Relaxed structures from a DFT study of Si on Al's site next to a vacancy of Al in LaAlO3 (R-3c)

They can include metastable forms, forms that only their symmetry keeps from distorting, and reference structures, such as a clean host or a free molecule. Many lattices were held, and may come from another functional. Learned potentials proposed many of the starting structures, and made any amorphous part.

A supercell with the defect (14 Al, 16 La, 48 O and 1 Si atoms, charge -2), relaxed in r2SCAN:
79
Lattice="0 -6.1994 8.7408 -5.3688 3.0997 8.7408 -5.3688 -3.0997 -8.7408" pbc="T T T"
La -5.315 -3.066 -5.449
O -5.213 -4.618 -3.298
O -6.823 -2.502 -3.257
O -4.16 -2.132 -3.311
Al -5.365 -3.097 -2.188
La -5.205 -6.278 -1.165
La -8.068 -1.381 -1.157
O -6.568 -4.073 -1.067
O -3.901 -3.682 -1.121
O -5.523 -1.575 -1.082
La -2.677 -1.536 -1.149
Al -8.052 -4.645 -0.006
Al -2.674 -4.605 0.026
Al -5.334 -0.028 0.032
Al -0.045 -0.011 0.025
La -5.415 -3.126 1.048
O -5.254 -7.731 1.093
O -4.146 -5.253 1.083
O -7.911 -3.084 1.083
O -2.52 -3.097 1.119
O -4.146 -0.96 1.136
O -6.818 -0.645 1.095
O -1.483 -0.608 1.05
O -6.83 -5.534 1.167
O -9.536 -0.921 1.163
Al -5.361 -6.198 2.179
Al -8.058 -1.548 2.179
Al -2.678 -1.541 2.175
O -3.909 -6.841 3.222
O -1.234 -2.146 3.238
O -6.584 -7.122 3.293
La -2.668 -4.719 3.283
O -5.465 -4.592 3.305
O -9.26 -2.464 3.294
O -6.501 -2.215 3.251
O -8.174 -0.025 3.297
La -5.407 0.048 3.282
O -2.856 -0.013 3.265
La -8.064 -4.659 3.443
O -3.951 -2.518 3.358
Si -5.32 -3.089 4.342
Al -0.03 -3.069 4.333
Al -2.69 1.508 4.338
Al -8.048 1.55 4.37
O -6.624 -3.661 5.302
O -7.928 -6.316 5.389
O -4.157 -3.989 5.438
O -9.588 -3.94 5.405
O -1.492 -3.705 5.41
O -5.187 -1.601 5.4
O -4.172 0.891 5.403
O -2.514 -6.185 5.455
La -5.522 -6.148 5.535
La -8.057 -1.689 5.526
La -2.663 -1.543 5.517
O -6.845 0.574 5.502
Al -2.676 -4.645 6.55
Al -5.368 0.006 6.555
O -1.248 -5.264 7.611
La -5.496 -3.189 7.619
O -2.872 -3.105 7.642
O -3.887 -0.595 7.587
O -3.889 -5.581 7.673
O -6.51 -5.351 7.7
O -8.172 -2.972 7.703
O -6.557 -0.913 7.689
O -5.543 1.537 7.652
O -9.399 -5.61 7.753
La -8.061 -4.653 9.629
La -2.669 -4.59 9.81
O -4.146 -2.178 9.78
La -5.325 -0.022 9.813
O -5.19 -4.664 9.862
O -6.816 -2.478 9.874
Al -5.366 -3.099 10.922
O -3.914 -3.726 11.964
O -5.529 -1.53 11.978
O -6.587 -4.009 12.067
La -5.22 -3.004 14.264

A supercell with the defect (14 Al, 16 La, 48 O and 1 Si atoms, charge -2), relaxed in HSE06:
79
Lattice="0 -6.1994 8.7408 -5.3688 3.0997 8.7408 -5.3688 -3.0997 -8.7408" pbc="T T T"
La -5.31 -3.064 -5.447
O -5.174 -4.608 -3.309
O -6.835 -2.524 -3.259
O -4.173 -2.094 -3.3
Al -5.366 -3.097 -2.188
La -5.208 -6.276 -1.17
La -8.069 -1.39 -1.16
O -6.555 -4.109 -1.078
O -3.889 -3.659 -1.12
O -5.562 -1.583 -1.073
La -2.678 -1.536 -1.149
Al -8.052 -4.643 -0.008
Al -2.674 -4.605 0.025
Al -5.335 -0.028 0.033
Al -0.045 -0.009 0.025
La -5.419 -3.127 1.048
O -5.221 -7.713 1.072
O -4.154 -5.215 1.1
O -7.885 -3.066 1.058
O -2.477 -3.088 1.107
O -4.16 -0.985 1.134
O -6.834 -0.609 1.107
O -1.499 -0.565 1.059
O -6.842 -5.541 1.174
O -9.555 -0.932 1.177
Al -5.359 -6.198 2.178
Al -8.062 -1.548 2.177
Al -2.676 -1.538 2.172
O -3.897 -6.834 3.217
O -6.479 -2.209 3.24
O -1.217 -2.12 3.236
O -6.575 -7.157 3.277
La -2.671 -4.726 3.282
O -5.496 -4.606 3.325
O -3.938 -2.562 3.349
O -9.242 -2.502 3.285
O -8.201 -0.044 3.323
La -5.409 0.044 3.281
O -2.897 -0.021 3.277
La -8.06 -4.662 3.453
Si -5.319 -3.092 4.34
Al -0.03 -3.07 4.332
Al -2.691 1.507 4.338
Al -8.048 1.548 4.37
O -6.629 -3.629 5.307
O -7.898 -6.317 5.38
O -2.478 -6.177 5.442
O -9.606 -3.956 5.406
O -4.172 -4.006 5.442
O -1.507 -3.672 5.414
O -5.155 -1.595 5.377
O -4.189 0.925 5.414
La -5.521 -6.147 5.538
La -8.054 -1.684 5.527
La -2.666 -1.543 5.512
O -6.859 0.557 5.51
Al -2.675 -4.645 6.549
Al -5.37 0.007 6.556
O -1.234 -5.244 7.603
La -5.489 -3.189 7.618
O -3.874 -0.58 7.578
O -9.392 -5.646 7.747
O -3.876 -5.613 7.663
O -6.495 -5.337 7.702
O -2.906 -3.113 7.652
O -8.205 -2.973 7.713
O -6.542 -0.951 7.675
O -5.577 1.525 7.671
La -8.063 -4.651 9.614
La -2.668 -4.581 9.811
O -4.156 -2.148 9.786
La -5.324 -0.022 9.814
O -5.152 -4.66 9.856
O -6.826 -2.502 9.871
Al -5.366 -3.1 10.922
O -3.903 -3.704 11.965
O -5.565 -1.535 11.982
O -6.578 -4.041 12.059
La -5.224 -3.004 14.264

A supercell with the defect (14 Al, 16 La, 48 O and 1 Si atoms, charge -2), relaxed in PBEsol:
79
Lattice="0 -6.1994 8.7408 -5.3688 3.0997 8.7408 -5.3688 -3.0997 -8.7408" pbc="T T T"
La -5.322 -3.052 -5.46
O -5.408 -4.473 -3.518
O -4.07 -2.129 -3.204
O -6.739 -2.198 -3.119
Al -5.366 -3.098 -2.186
La -5.201 -6.28 -1.17
O -6.654 -4.077 -1.162
O -3.998 -4.001 -1.246
La -2.679 -1.538 -1.167
La -8.054 -1.361 -1.133
O -5.318 -1.713 -0.868
Al -8.049 -4.646 0.011
Al -2.679 -4.593 0.018
Al -5.328 -0.012 0.034
Al -0.039 -0.009 0.034
O -5.391 -7.583 0.896
O -8.027 -2.913 0.857
O -2.718 -2.911 0.868
La -5.407 -3.136 1.061
O -4.059 -5.221 1.2
O -9.423 -0.632 1.246
O -6.716 -0.611 1.227
O -1.37 -0.585 1.209
O -6.751 -5.27 1.273
O -4.041 -0.604 1.262
Al -5.363 -6.193 2.18
Al -8.051 -1.543 2.185
Al -2.677 -1.54 2.184
O -3.988 -7.105 3.12
O -1.339 -2.505 3.118
O -6.664 -7.15 3.191
O -9.363 -2.5 3.155
O -6.611 -2.489 3.171
O -4.052 -2.534 3.22
La -2.66 -4.705 3.29
La -5.41 0.053 3.283
La -8.069 -4.669 3.436
O -5.329 -4.736 3.508
O -8.051 -0.19 3.527
O -2.666 -0.187 3.515
Si -5.326 -3.088 4.339
Al -0.035 -3.082 4.338
Al -2.685 1.497 4.354
O -8.071 -6.187 5.211
O -5.324 -1.463 5.196
O -2.685 -6.054 5.266
O -6.565 -3.658 5.398
La -5.519 -6.147 5.548
O -9.492 -3.674 5.497
O -4.065 -3.699 5.518
O -1.398 -3.701 5.54
La -8.072 -1.702 5.508
La -2.662 -1.539 5.545
O -6.702 0.917 5.558
O -4.054 0.89 5.557
Al -2.679 -4.649 6.553
Al -5.367 0.005 6.563
O -1.347 -5.559 7.538
O -6.687 -0.911 7.53
O -4.031 -0.933 7.539
O -6.601 -5.608 7.613
O -3.984 -5.579 7.559
La -5.512 -3.162 7.597
O -9.469 -5.61 7.654
O -2.715 -3.234 7.834
O -8.023 -3.108 7.901
O -5.404 1.395 7.866
O -5.358 -4.477 9.624
La -8.054 -4.646 9.656
La -2.676 -4.602 9.812
La -5.316 -0.021 9.821
O -6.702 -2.115 9.975
O -4.021 -2.143 9.967
Al -5.365 -3.095 10.927
O -4.015 -4.067 11.867
O -6.717 -4.041 11.881
O -5.369 -1.72 12.237
Al -8.052 -4.646 13.1
La -5.203 -3.023 14.294

A supercell with the defect (14 Al, 16 La, 48 O and 1 Si atoms, charge -2), relaxed in RPBE:
79
Lattice="0 -6.1994 8.7408 -5.3688 3.0997 8.7408 -5.3688 -3.0997 -8.7408" pbc="T T T"
La -5.323 -3.056 -5.459
O -5.397 -4.479 -3.509
O -4.074 -2.128 -3.208
O -6.744 -2.214 -3.125
Al -5.366 -3.098 -2.186
La -5.205 -6.279 -1.168
O -6.649 -4.077 -1.158
O -3.992 -3.984 -1.24
La -2.679 -1.54 -1.16
La -8.055 -1.361 -1.135
O -5.33 -1.706 -0.876
Al -8.048 -4.645 0.01
Al -2.679 -4.597 0.016
Al -5.332 -0.011 0.032
Al -0.035 -0.007 0.031
O -5.395 -7.588 0.904
O -8.026 -2.917 0.861
O -2.714 -2.923 0.883
La -5.407 -3.133 1.06
O -4.064 -5.23 1.189
O -9.424 -0.637 1.243
O -6.717 -0.613 1.224
O -1.371 -0.595 1.198
O -6.755 -5.278 1.271
O -4.044 -0.619 1.253
Al -5.364 -6.193 2.18
Al -8.051 -1.543 2.185
Al -2.677 -1.54 2.184
O -3.985 -7.097 3.121
O -1.337 -2.491 3.127
O -6.66 -7.143 3.201
O -9.362 -2.497 3.158
O -6.612 -2.483 3.173
O -4.051 -2.525 3.229
La -2.661 -4.704 3.289
La -5.408 0.051 3.284
La -8.07 -4.671 3.438
O -5.326 -4.732 3.5
O -8.053 -0.186 3.523
O -2.67 -0.177 3.501
Si -5.329 -3.09 4.342
Al -0.032 -3.084 4.34
Al -2.684 1.501 4.355
O -8.067 -6.187 5.226
O -5.332 -1.468 5.207
O -2.681 -6.056 5.269
O -6.57 -3.669 5.398
La -5.516 -6.147 5.545
O -9.487 -3.688 5.496
O -4.066 -3.706 5.518
O -1.398 -3.703 5.538
La -8.07 -1.702 5.509
La -2.661 -1.537 5.538
O -4.059 0.885 5.546
O -6.709 0.909 5.561
Al -2.679 -4.649 6.553
Al -5.366 0.005 6.562
O -1.344 -5.553 7.539
O -6.68 -0.905 7.542
O -4.023 -0.923 7.536
O -6.605 -5.593 7.614
O -3.982 -5.577 7.561
La -5.506 -3.163 7.6
O -9.463 -5.6 7.655
O -2.716 -3.232 7.831
O -8.027 -3.107 7.883
O -5.397 1.401 7.857
O -5.35 -4.484 9.633
La -8.054 -4.642 9.654
La -2.676 -4.604 9.813
La -5.32 -0.018 9.82
O -6.708 -2.133 9.97
O -4.028 -2.144 9.957
Al -5.365 -3.095 10.926
O -4.009 -4.051 11.873
O -6.71 -4.04 11.89
O -5.377 -1.714 12.228
Al -8.052 -4.647 13.101
La -5.21 -3.024 14.29
